According to r²SCAN, the silver cadmium aluminum oxide AgCd$_2$AlO$_4$ [No. 121] has a Wulff shape elongation of 1.08, a flatness of the equilibrium crystal shape of 1, a Wulff area ratio A$_{hkl}$/A$_{total}$ for the dominant form of 50 %, a weighted surface energy of the Wulff shape of 1.02 J m⁻², a 5 nm particle formation energy of -1.517 eV per atom and a Wadell sphericity of the Wulff polyhedron of 0.93. At the r²SCAN+rVV10 level, intermetallic CsMgBi [No. 129] shows a Wulff shape elongation of 1, a flatness of the equilibrium crystal shape of 2.66, a Wulff area ratio A$_{hkl}$/A$_{total}$ for the dominant form of 53 %, a weighted surface energy of the Wulff shape of 0.30 J m⁻², a 5 nm particle formation energy of -0.538 eV per atom and a Wadell sphericity of the Wulff polyhedron of 0.79. At the r²SCAN level, chromium carbodiimide [No. 167] shows a Wulff shape elongation of 2.1, a flatness of the equilibrium crystal shape of 1, a Wulff area ratio A$_{hkl}$/A$_{total}$ for the dominant form of 93 %, a weighted surface energy of the Wulff shape of 0.74 J m⁻², a 5 nm particle formation energy of -0.187 eV per atom and a Wadell sphericity of the Wulff polyhedron of 0.75. At the r²SCAN level, Ni$_8$Zn$_3$GeSi$_{12}$ [No. 119] shows a Wulff shape elongation of 1.01, a flatness of the equilibrium crystal shape of 1, a Wulff area ratio A$_{hkl}$/A$_{total}$ for the dominant form of 58 %, a weighted surface energy of the Wulff shape of 1.43 J m⁻², a 5 nm particle formation energy of -0.186 eV per atom and a Wadell sphericity of the Wulff polyhedron of 0.93. According to r²SCAN+D4, Bi2Ge3Se6 [R3m] has a Wulff shape elongation of 1, a flatness of the equilibrium crystal shape of 2.66, a Wulff area ratio A$_{hkl}$/A$_{total}$ for the dominant form of 50 %, a weighted surface energy of the Wulff shape of 0.26 J m⁻², a 5 nm particle formation energy of -0.191 eV per atom and a Wadell sphericity of the Wulff polyhedron of 0.80. At the r²SCAN level, monoclinic barium bismuthate [No. 12] shows a Wulff shape elongation of 1.08, a flatness of the equilibrium crystal shape of 1.06, a Wulff area ratio A$_{hkl}$/A$_{total}$ for the dominant form of 19 %, a weighted surface energy of the Wulff shape of 0.65 J m⁻², a 5 nm particle formation energy of -1.910 eV per atom and a Wadell sphericity of the Wulff polyhedron of 0.95. At the r²SCAN+rVV10 level, Cs$_2$PbC$_{14}$Bi$_6$ [No. 1] shows a Wulff shape elongation of 1.1, a flatness of the equilibrium crystal shape of 5.89, a Wulff area ratio A$_{hkl}$/A$_{total}$ for the dominant form of 75 %, a weighted surface energy of the Wulff shape of 0.41 J m⁻², a 5 nm particle formation energy of 0.090 eV per atom and a Wadell sphericity of the Wulff polyhedron of 0.55. According to r²SCAN, the cadmium titanium nitride Cd$_4$Ti$_8$N$_7$ [No. 99] has a Wulff shape elongation of 1, a flatness of the equilibrium crystal shape of 4.36, a Wulff area ratio A$_{hkl}$/A$_{total}$ for the dominant form of 69 % and a weighted surface energy of the Wulff shape of 0.58 J m⁻². According to r²SCAN+rVV10, intermetallic CsZr$_8$W$_{60}$Bi$_8$ [No. 65] has a Wulff shape elongation of 1.01, a flatness of the equilibrium crystal shape of 8.26, a Wulff area ratio A$_{hkl}$/A$_{total}$ for the dominant form of 81 % and a weighted surface energy of the Wulff shape of 0.80 J m⁻². According to r²SCAN, the lithium vanadium oxide LiV$_7$O$_{16}$ [No. 11] has a Wulff shape elongation of 1.04, a flatness of the equilibrium crystal shape of 1.51, a Wulff area ratio A$_{hkl}$/A$_{total}$ for the dominant form of 39 %, a weighted surface energy of the Wulff shape of 0.58 J m⁻², a 5 nm particle formation energy of -2.499 eV per atom and a Wadell sphericity of the Wulff polyhedron of 0.85. According to r²SCAN, hexagonal potassium titanium nitride KTi3N4 [P63/mmc, #194] has a Wulff shape elongation of 1, a flatness of the equilibrium crystal shape of 2.33, a Wulff area ratio A$_{hkl}$/A$_{total}$ for the dominant form of 56 %, a weighted surface energy of the Wulff shape of 0.96 J m⁻² and a 5 nm particle formation energy of -1.429 eV per atom. According to r²SCAN+rVV10, CsLiGa$_2$Te$_2$Se$_2$ [No. 119] has a Wulff shape elongation of 1, a flatness of the equilibrium crystal shape of 1.08, a Wulff area ratio A$_{hkl}$/A$_{total}$ for the dominant form of 57 %, a weighted surface energy of the Wulff shape of 0.41 J m⁻², a 5 nm particle formation energy of -0.792 eV per atom and a Wadell sphericity of the Wulff polyhedron of 0.93. According to r²SCAN, the scandium zirconium nitride ScZr$_2$N$_3$ [No. 71] has a Wulff shape elongation of 1.02, a flatness of the equilibrium crystal shape of 1, a weighted surface energy of the Wulff shape of 1.57 J m⁻², a 5 nm particle formation energy of -1.880 eV per atom and a Wadell sphericity of the Wulff polyhedron of 0.81. At the r²SCAN level, the rubidium barium niobium oxide RbBa$_4$Nb$_{13}$O$_{22}$ [No. 129] shows a Wulff shape elongation of 1, a flatness of the equilibrium crystal shape of 8.53, a Wulff area ratio A$_{hkl}$/A$_{total}$ for the dominant form of 81 %, a weighted surface energy of the Wulff shape of 0.36 J m⁻² and a Wadell sphericity of the Wulff polyhedron of 0.47. According to r²SCAN, body-centered cubic niobium has a Wulff shape elongation of 1, a flatness of the equilibrium crystal shape of 1, a Wulff area ratio A$_{hkl}$/A$_{total}$ for the dominant form of 54 %, a weighted surface energy of the Wulff shape of 2.30 J m⁻², a 5 nm particle formation energy of 0.322 eV per atom and a Wadell sphericity of the Wulff polyhedron of 0.96. Measurements on it find a mean surface energy of 2.1 J/m² (high temperature, near melting point). According to r²SCAN, Sc13N15 [P4/nmm] has a Wulff shape elongation of 1 and a Wulff area ratio A$_{hkl}$/A$_{total}$ for the dominant form of 98 %. At the r²SCAN+rVV10 level, Zr$_6$TaIn$_3$C$_6$Bi$_2$ [No. 156] shows a Wulff shape elongation of 1, a Wulff area ratio A$_{hkl}$/A$_{total}$ for the dominant form of 81 % and a weighted surface energy of the Wulff shape of 0.54 J m⁻². At the r²SCAN+rVV10 level, the titanium vanadium carbide TiV$_5$C$_3$ [No. 12] shows a Wulff shape elongation of 1.02, a flatness of the equilibrium crystal shape of 1.05, a weighted surface energy of the Wulff shape of 3.24 J m⁻², a 5 nm particle formation energy of -0.274 eV per atom and a Wadell sphericity of the Wulff polyhedron of 0.96. According to r²SCAN+rVV10, the terbium erbium bromide TbEr$_3$Br$_6$ [No. 10] has a Wulff shape elongation of 3.16, a flatness of the equilibrium crystal shape of 1.59, a Wulff area ratio A$_{hkl}$/A$_{total}$ for the dominant form of 46 %, a weighted surface energy of the Wulff shape of 0.24 J m⁻², a 5 nm particle formation energy of -1.667 eV per atom and a Wadell sphericity of the Wulff polyhedron of 0.72. According to r²SCAN, 9R-BaRuO3 [R-3m] has a Wulff shape elongation of 1.28, a flatness of the equilibrium crystal shape of 1, a Wulff area ratio A$_{hkl}$/A$_{total}$ for the dominant form of 50 %, a weighted surface energy of the Wulff shape of 0.94 J m⁻², a 5 nm particle formation energy of -1.937 eV per atom and a Wadell sphericity of the Wulff polyhedron of 0.91. According to r²SCAN, the zirconium lead carbide Zr$_8$Pb$_3$C$_7$ [No. 187] (remark: with most of the surface rearranged) has a Wulff shape elongation of 1 and a Wulff area ratio A$_{hkl}$/A$_{total}$ for the dominant form of 97 %. According to r²SCAN+rVV10, intermetallic Sr$_2$Hf$_3$Zn$_7$ [No. 156] has a Wulff shape elongation of 1, a flatness of the equilibrium crystal shape of 3.07, a Wulff area ratio A$_{hkl}$/A$_{total}$ for the dominant form of 62 %, a weighted surface energy of the Wulff shape of 0.77 J m⁻² and a Wadell sphericity of the Wulff polyhedron of 0.73. According to r²SCAN+rVV10, the zinc gallium tin antimonide ZnGaSnSb$_3$ [No. 44] has a Wulff shape elongation of 1.03, a flatness of the equilibrium crystal shape of 1.01, a Wulff area ratio A$_{hkl}$/A$_{total}$ for the dominant form of 25 %, a weighted surface energy of the Wulff shape of 0.65 J m⁻², a 5 nm particle formation energy of 0.060 eV per atom and a Wadell sphericity of the Wulff polyhedron of 0.97. According to r²SCAN+rVV10, Ba3AgAu [Pnma] (remark: with most of the surface rearranged) has a Wulff shape elongation of 1.1, a flatness of the equilibrium crystal shape of 1.04, a Wulff area ratio A$_{hkl}$/A$_{total}$ for the dominant form of 31 %, a weighted surface energy of the Wulff shape of 0.48 J m⁻², a 5 nm particle formation energy of -0.233 eV per atom and a Wadell sphericity of the Wulff polyhedron of 0.96. At the r²SCAN+rVV10 level, cesium tantalate [No. 12] shows a Wulff shape elongation of 1.12, a flatness of the equilibrium crystal shape of 1.43, a Wulff area ratio A$_{hkl}$/A$_{total}$ for the dominant form of 39 %, a weighted surface energy of the Wulff shape of 0.61 J m⁻², a 5 nm particle formation energy of -2.801 eV per atom and a Wadell sphericity of the Wulff polyhedron of 0.87. At the r²SCAN+rVV10 level, MgSb2 [Immm] shows a Wulff shape elongation of 1.11, a flatness of the equilibrium crystal shape of 1.07, a Wulff area ratio A$_{hkl}$/A$_{total}$ for the dominant form of 38 %, a weighted surface energy of the Wulff shape of 0.44 J m⁻² and a 5 nm particle formation energy of -0.041 eV per atom. According to r²SCAN+rVV10, ordered Cd$_{0.75}$Zn$_{0.25}$Te [No. 215] has a Wulff shape elongation of 1, a flatness of the equilibrium crystal shape of 1, a Wulff area ratio A$_{hkl}$/A$_{total}$ for the dominant form of 96 %, a weighted surface energy of the Wulff shape of 0.39 J m⁻², a 5 nm particle formation energy of -0.410 eV per atom and a Wadell sphericity of the Wulff polyhedron of 0.92. According to r²SCAN+rVV10, the lanthanum rhodium telluride La$_5$RhTe$_4$ [No. 166] has a Wulff shape elongation of 1.03, a flatness of the equilibrium crystal shape of 1, a Wulff area ratio A$_{hkl}$/A$_{total}$ for the dominant form of 95 %, a weighted surface energy of the Wulff shape of 0.63 J m⁻², a 5 nm particle formation energy of -1.418 eV per atom and a Wadell sphericity of the Wulff polyhedron of 0.82. According to r²SCAN, the titanium carbide Ti$_3$C [No. 71] has a Wulff shape elongation of 1.07, a flatness of the equilibrium crystal shape of 1.1, a Wulff area ratio A$_{hkl}$/A$_{total}$ for the dominant form of 29 %, a weighted surface energy of the Wulff shape of 2.06 J m⁻², a 5 nm particle formation energy of -0.238 eV per atom and a Wadell sphericity of the Wulff polyhedron of 0.91. According to r²SCAN+rVV10, Sc$_3$SbTe$_2$ [No. 71] has a Wulff shape elongation of 1, a flatness of the equilibrium crystal shape of 1.02, a weighted surface energy of the Wulff shape of 0.60 J m⁻², a 5 nm particle formation energy of -1.130 eV per atom and a Wadell sphericity of the Wulff polyhedron of 0.82. According to r²SCAN, La10Os7Ir3Si10 [Pmm2] has a Wulff shape elongation of 1.01, a flatness of the equilibrium crystal shape of 2.98, a Wulff area ratio A$_{hkl}$/A$_{total}$ for the dominant form of 59 %, a weighted surface energy of the Wulff shape of 0.84 J m⁻², a 5 nm particle formation energy of -0.629 eV per atom and a Wadell sphericity of the Wulff polyhedron of 0.74. According to r²SCAN+U, the lutetium copper oxide Lu$_3$CuO$_6$ [No. 2] has a Wulff shape elongation of 1.12, a flatness of the equilibrium crystal shape of 1.18, a Wulff area ratio A$_{hkl}$/A$_{total}$ for the dominant form of 34 %, a weighted surface energy of the Wulff shape of 1.25 J m⁻², a 5 nm particle formation energy of -2.973 eV per atom and a Wadell sphericity of the Wulff polyhedron of 0.87.